Al$_3$AsGa$_3$P$_5$ (space group P1, no. 1), applied [100]–[001] shear of +4.5% by PET-OMat-S (machine-learned potential) => E$_{strained}$ − E$_{unstrained}$ 7.938 meV atom⁻¹, shear stress τ 2.660 GPa
ordered Hg$_{0.5}$Zn$_{0.5}$S$_{0.5}$Se$_{0.5}$ (space group R3m, no. 160), +2% (0001) biaxial strain, out-of-plane dimension fixed by DFT (PBEsol) => E$_{strained}$ − E$_{unstrained}$ 7.576 meV atom⁻¹, mean in-plane stress (negative in compression) 2.449 GPa
BaBrClO$_6$ (space group Cc, no. 9), +2.4% (010) biaxial strain, out-of-plane dimension fixed by DFT (PBEsol) => E$_{strained}$ − E$_{unstrained}$ 2.918 meV atom⁻¹, mean in-plane stress (negative in compression) 1.361 GPa
Ag$_2$Co$_3$Cu (space group P3m1, no. 156), +0.8% (0001) biaxial strain by MACE-MPA-0 (machine-learned potential) => E$_{strained}$ − E$_{unstrained}$ 1.594 meV atom⁻¹, mean in-plane stress (negative in compression) 2.283 GPa
ordered Ge$_{0.5}$Sn$_{2.5}$N$_4$ (space group Pm, no. 6), +3% (001) biaxial strain by HSE06 hybrid DFT (remark: doubtful: it includes the strain energy of another functional's geometry) => E$_{strained}$ − E$_{unstrained}$ 24.07 meV atom⁻¹
ordered Hg$_{0.25}$Zn$_{0.75}$S$_{0.875}$Se$_{0.125}$ (space group P3m1, no. 156), +2% (11-20) biaxial strain by SevenNet-0 (machine-learned potential) => E$_{strained}$ − E$_{unstrained}$ 5.508 meV atom⁻¹, mean in-plane stress (negative in compression) 1.964 GPa
Mo$_2$N (space group R-3m, no. 166), -2.25% (0001) biaxial strain by PET-OMat-S (machine-learned potential) => E$_{strained}$ − E$_{unstrained}$ 15.12 meV atom⁻¹, mean in-plane stress (negative in compression) -8.851 GPa
K2NiF4-type HfO$_4$Sr$_2$, uniaxially strained by -2% along [100] by DFT (PBE) => E$_{strained}$ − E$_{unstrained}$ 5.038 meV atom⁻¹, stress along the uniaxial loading direction (positive for tension) -5.189 GPa
ordered Rb$_{0.5}$K$_{0.5}$MgF$_3$ (space group P4/mmm, no. 123), -1.6% (001) biaxial strain by DFT (PBEsol) => E$_{strained}$ − E$_{unstrained}$ 3.911 meV atom⁻¹, mean in-plane stress (negative in compression) -2.643 GPa
AlMg (space group R-3m, no. 166), uniaxially strained by -1% along [1-100] by PET-OMat-S (machine-learned potential) => E$_{strained}$ − E$_{unstrained}$ 0.461 meV atom⁻¹, stress along the uniaxial loading direction (positive for tension) -0.771 GPa
Ga3AlN4 (space group Pmc21), -3% uniaxial strain along [100] by DFT (PBE) => E$_{strained}$ − E$_{unstrained}$ 9.846 meV atom⁻¹, stress along the uniaxial loading direction (positive for tension) -9.154 GPa
MoTe$_4$Zr (space group P-6m2, no. 187), +4.5% (0001) biaxial strain, out-of-plane dimension fixed by rev-vdW-DF2 => E$_{strained}$ − E$_{unstrained}$ 38.25 meV atom⁻¹, mean in-plane stress (negative in compression) 4.661 GPa
zinc blende CdSe (space group F-43m, no. 216), applied [001]–[110] shear of +0.75% by DFT (PBEsol) => E$_{strained}$ − E$_{unstrained}$ 0.121 meV atom⁻¹, shear stress τ 0.167 GPa
ordered In$_{0.4}$Ga$_{0.4}$Al$_{0.2}$P (space group Cm, no. 8), -1% (010) biaxial strain by PET-OMat-S (machine-learned potential) => E$_{strained}$ − E$_{unstrained}$ 2.059 meV atom⁻¹, mean in-plane stress (negative in compression) -1.475 GPa
AuCl$_6$Cs$_2$Na (space group I4/mmm, no. 139), +2.4% (110) biaxial strain by MACE-MPA-0+D3(BJ) (machine-learned potential) => E$_{strained}$ − E$_{unstrained}$ 3.964 meV atom⁻¹, mean in-plane stress (negative in compression) 0.796 GPa
PbCdSeTe (space group R3m), +1.6% uniaxial strain along [0001] by PET-OMat-S (machine-learned potential) => E$_{strained}$ − E$_{unstrained}$ 0.832 meV atom⁻¹, stress along the uniaxial loading direction (positive for tension) 0.592 GPa
SnGe9Si2 (space group P3m1), -1.2% biaxial strain in the (0001) plane by DFT (PBEsol) => E$_{strained}$ − E$_{unstrained}$ 3.591 meV atom⁻¹, mean in-plane stress (negative in compression) -1.885 GPa
MoTe2, sheet, +0.75% uniaxial strain in its plane, at right angles to a shortest lattice vector by PET-OMAD-S (machine-learned potential) => E$_{strained}$ − E$_{unstrained}$ 0.525 meV atom⁻¹, uniaxial stress (tension positive) 0.623 N/m
FHSr (space group F-43m, no. 216), -0.75% (001) biaxial strain by LAK => E$_{strained}$ − E$_{unstrained}$ 0.845 meV atom⁻¹, mean in-plane stress (negative in compression) -0.863 GPa
ordered BaZr$_{0.5}$Ti$_{0.5}$S$_3$ (space group P-3m1, no. 164), -3.6% (11-20) biaxial strain, out-of-plane dimension fixed by rev-vdW-DF2 => E$_{strained}$ − E$_{unstrained}$ 25.35 meV atom⁻¹, mean in-plane stress (negative in compression) -4.960 GPa
wurtzite OZn, uniaxially strained by -1.5% along [0001] by rigid-ion Morse (force field) => E$_{strained}$ − E$_{unstrained}$ 0.714 meV atom⁻¹, stress along the uniaxial loading direction (positive for tension) -1.270 GPa
AgLi$_2$Sb (space group Cmcm, no. 63), +0.8% (001) biaxial strain by r2SCAN meta-GGA => E$_{strained}$ − E$_{unstrained}$ 0.487 meV atom⁻¹, mean in-plane stress (negative in compression) 0.463 GPa
ordered CdS$_{0.5}$Te$_{0.5}$ (space group P3m1, no. 156), uniaxially strained by +0.5% along [11-20] by Stillinger-Weber (force field) => E$_{strained}$ − E$_{unstrained}$ 0.148 meV atom⁻¹, stress along the uniaxial loading direction (positive for tension) 0.306 GPa
MnFe2 (space group Fmmm), +3% shear strain between [001] and [100] by MEAM (force field) => E$_{strained}$ − E$_{unstrained}$ 3.001 meV atom⁻¹, shear stress τ 2.695 GPa
Bi3SbSe6, sheet, +2% uniaxial strain in its plane, at right angles to a shortest lattice vector, other dimensions held by MACE-MPA-0+D3(BJ) (machine-learned potential) => E$_{strained}$ − E$_{unstrained}$ 1.879 meV atom⁻¹, uniaxial stress (tension positive) 1.015 N/m
N$_4$Nb$_2$TaZr (space group Pmm2, no. 25), -3% (001) biaxial strain by r2SCAN meta-GGA (remark: doubtful) => E$_{strained}$ − E$_{unstrained}$ 42.94 meV atom⁻¹
Cd3ZnTe2Se2 (space group Cmm2), +1% biaxial strain in the (010) plane, other dimensions held by Stillinger-Weber (force field) => E$_{strained}$ − E$_{unstrained}$ 2.175 meV atom⁻¹, mean in-plane stress (negative in compression) 1.168 GPa
MgZnSc4O8 (space group F-43m), -2.4% uniaxial strain along [001] by rigid-ion Morse (force field) => E$_{strained}$ − E$_{unstrained}$ 3.298 meV atom⁻¹, stress along the uniaxial loading direction (positive for tension) -3.571 GPa
Pb6S5Se (space group C2/m), +1.5% biaxial strain in the (001) plane by r2SCAN meta-GGA => E$_{strained}$ − E$_{unstrained}$ 3.441 meV atom⁻¹, mean in-plane stress (negative in compression) 1.371 GPa
GaAlAsSb (space group P3m1), -2% biaxial strain in the (0001) plane by PBE+D3(BJ) => E$_{strained}$ − E$_{unstrained}$ 9.572 meV atom⁻¹, mean in-plane stress (negative in compression) -3.022 GPa
ClIn (space group Cmcm, no. 63), +2.4% axial strain along [010] at fixed cross-section by DFT (PBEsol) => E$_{strained}$ − E$_{unstrained}$ 1.185 meV atom⁻¹, stress along the uniaxial loading direction (positive for tension) 0.638 GPa
wadsleyite (Mg$_2$O$_4$Si) (space group Imma, no. 74), +1% axial strain along [001] at fixed cross-section by PET-OMAD-S (machine-learned potential) => E$_{strained}$ − E$_{unstrained}$ 0.772 meV atom⁻¹, stress along the uniaxial loading direction (positive for tension) 2.485 GPa